DFT results

| compound | symmetry | system | theory | result |
|---|---|---|---|---|
| BaSnHf2O6 | Pmm2 | +1.6% biaxial strain in the (001) plane | r2SCAN | volume 14.6 Å³/atom |
| Co5 Ge3 Ni2 Si1 | P-6m2 | pressure: 12 GPa | PBEsol | DOS within ~0.4 eV of EF 0.835 states/eV per atom; spin polarization around the Fermi energy -21.13 %; largest atomic spin magnetic moment 0.696 Bohr magnetons |
| Ga2 Se4 Sr1 | Cccm | under biaxial strain of -1.2% in the (010) plane | r2SCAN | distance from gallium to the furthest atom in its first coordination sphere 2.448 angstrom; (010) out-of-plane strain 0.775 % |
| TiRhCoAl | P4mm | - | MACE-MPA-0 (machine-learned potential) | GH 76.79 GPa; isotropic Young's modulus in the Voigt–Reuss–Hill (VRH) scheme 203.0 GPa; elastic constant C11 256.7 GPa; elastic constant C12 170.8 GPa; elastic constant C13 143.3 GPa; elastic constant C33 281.2 GPa |